HSE predicts that Ba2SrUO6 (P21/c) (carriers: electrons) has an assured m*_DOS,e (HSE06, no SOC) of 11.08 m_0, a N_v*K* (electrons, HSE06 w/o SOC) of 0.10, an assured N_v*K* for electrons (HSE06 w/o SOC) of 0.10, a minimum vertical separation between the two lowest conduction bands near the CBM (HSE06 without SOC) of 0.00 eV and a minimum vertical separation between the two lowest conduction bands near the CBM (HSE06 without SOC, up to 5 eV) of 0.00 eV.